Simulation summary

crystal  case  method  length of the new Mo-Br bond in the product [Å]
Mo(110), with half a layer of O in threefold hollows (2×1)  etch step *Mo + *OH + HBr(g) → *Mo-Br + H2O(g) (HBr turning OH into H2O; once the site has reacted with 1 HBr), 1.12 nm² cell  r²SCAN+rVV10  2.69